Computed values

cubic Mn2CoSn (space group F-43m), +2.4% uniaxial strain along [111], other dimensions held by GGA-PBEsol (remark: doubtful) → lowest optical phonon at the zone centre (negative if imaginary) 177.2 cm⁻¹
tetragonal Ba3La (space group P4/mmm) by PET-MAD-S 1.6 (machine-learned potential) → lowest optical phonon at the zone centre (negative if imaginary) 48.29 cm⁻¹
hexagonal YFCl2 (space group P6_3/mmc) by PET-MAD-S 1.6+D3(BJ) (machine-learned potential) → lowest optical phonon at the zone centre (negative if imaginary) 23.38 cm⁻¹
tetragonal Mg4Mn4Si3Ge (space group I4mm), +1.5% uniaxial strain along [110], other dimensions held by PET-OMat-S (machine-learned potential) (remark: not the ground state) → lowest optical phonon at the zone centre (negative if imaginary) 109.5 cm⁻¹
V3Re5 (space group P4/mmm) by HSE → lowest optical phonon at the zone centre (negative if imaginary) 79.93 cm⁻¹
Na2CrSnI6 (space group R3) by GGA-PBEsol → lowest optical phonon at the zone centre (negative if imaginary) 36.32 cm⁻¹
cubic CsRb2P (space group Fm-3m) by r²SCAN → lowest optical phonon at the zone centre (negative if imaginary) 60.58 cm⁻¹
1T-niobium diselenide (space group P-3m1), +0.75% uniaxial strain along [1-100] by HSE06+D3(BJ) → lowest optical phonon at the zone centre (negative if imaginary) 159.7 cm⁻¹
triclinic Tl2SiSe3 (space group P-1), -1.6% biaxial strain in the (001) plane by HSE → lowest optical phonon at the zone centre (negative if imaginary) 23.21 cm⁻¹
trigonal Ge6SiC (space group P3m1), +1.5% biaxial strain in the (0001) plane by GGA-PBEsol → lowest optical phonon at the zone centre (negative if imaginary) 50.92 cm⁻¹
trigonal Sn3SeS5 (space group P3m1), -0.75% biaxial strain in the (0001) plane by r2SCAN+D3(BJ) → lowest optical phonon at the zone centre (negative if imaginary) 21.01 cm⁻¹
trigonal MoTi2SiC4 (space group P3m1) by r²SCAN → lowest optical phonon at the zone centre (negative if imaginary) 99.04 cm⁻¹
TiSi2C3 (space group P3m1) by r2SCAN+D3(BJ)-ATM → lowest optical phonon at the zone centre (negative if imaginary) 63.42 cm⁻¹, mean electronic relative permittivity 10.36, long-wavelength refractive index (mean over directions) 3.219
monoclinic Cd4S3Te (space group Cm), -0.5% uniaxial strain along [100] by r²SCAN → lowest optical phonon at the zone centre (negative if imaginary) 30.88 cm⁻¹
rhombohedral Mg2CdZnO4 (space group R-3m) by MACE-MPA-0 (machine-learned potential) → lowest optical phonon at the zone centre (negative if imaginary) 85.31 cm⁻¹
rutile vanadium dioxide, +2% uniaxial strain along [110] by r²SCAN (remark: doubtful) → lowest optical phonon at the zone centre (negative if imaginary) -274.8 cm⁻¹
tetragonal YW2Si2C (space group P4/mmm) by GGA-PBEsol → lowest optical phonon at the zone centre (negative if imaginary) 112.5 cm⁻¹, resistivity from phonons at 300 K (in the basal plane) 39.05 μΩ cm, resistivity from phonons at 300 K (along c) 44.11 μΩ cm, electron-phonon coupling constant λ 0.695, electrons' mean free path at 300 K 4.017 nm
trigonal Sn2GeSe3 (space group P3m1), +0.8% biaxial strain in the (11-20) plane by r²SCAN → lowest optical phonon at the zone centre (negative if imaginary) 42.89 cm⁻¹
Al3NP2 (space group P-4m2) by r²SCAN → lowest optical phonon at the zone centre (negative if imaginary) 104.3 cm⁻¹, mean lattice thermal conductivity at 300 K 33.59 W/(m K), lattice thermal conductivity across the c axis at 300 K 38.48 W/(m K), lattice thermal conductivity along the c axis at 300 K 23.82 W/(m K), mean lattice thermal conductivity at 300 K with a single isotope of each element 33.60 W/(m K)
rhombohedral Mg2Cd3SeTe4 (space group R3m), +2.4% biaxial strain in the (10-10) plane, other dimensions held by GGA-PBEsol → lowest optical phonon at the zone centre (negative if imaginary) 22.41 cm⁻¹
triclinic Hg2PI2 (space group P-1) by HSE06+D3(BJ) → lowest optical phonon at the zone centre (negative if imaginary) 28.86 cm⁻¹
orthorhombic Ti3Co (space group Immm), +1.5% shear strain between [100] and [001] by CHGNet 0.3.0 (machine-learned potential) → lowest optical phonon at the zone centre (negative if imaginary) -36.79 cm⁻¹
tetragonal ZrPt2Cu (space group I4/mmm), on the lattice of TiPt2Cu by GGA-PBEsol → lowest optical phonon at the zone centre (negative if imaginary) 146.1 cm⁻¹
tetragonal Pt2SSe (space group P-4m2), -3% uniaxial strain along [110] by r²SCAN → lowest optical phonon at the zone centre (negative if imaginary) 97.74 cm⁻¹
Zr2Co2Ag (space group Immm) by HSEsol → lowest optical phonon at the zone centre (negative if imaginary) 109.7 cm⁻¹
trigonal SnHfSSe3 (space group P3m1) by rVV10 → lowest optical phonon at the zone centre (negative if imaginary) 22.63 cm⁻¹
LiAg3ZrSe4 (space group P-43m) by r²SCAN → lowest optical phonon at the zone centre (negative if imaginary) 32.77 cm⁻¹, mean electronic relative permittivity 5.625, long-wavelength refractive index (mean over directions) 2.372, birefringence (extraordinary less ordinary index) 0.000
orthorhombic Na2AgF3 (space group Immm) by PET-MAD-S 1.6 (machine-learned potential) → lowest optical phonon at the zone centre (negative if imaginary) 79.38 cm⁻¹
hexagonal PbTe (lead telluride) (space group P6_3/mmc) by WC → lowest optical phonon at the zone centre (negative if imaginary) 23.51 cm⁻¹
tetragonal Zr2Co (space group I4/mcm) by HSE03 → lowest optical phonon at the zone centre (negative if imaginary) 91.80 cm⁻¹
orthorhombic AgCNS (space group Pnnm), -1.5% biaxial strain in the (001) plane by HSE → lowest optical phonon at the zone centre (negative if imaginary) 16.96 cm⁻¹
hexagonal TiS (titanium monosulfide) (space group P-6m2) by CHGNet 0.3.0 (machine-learned potential) → lowest optical phonon at the zone centre (negative if imaginary) 198.1 cm⁻¹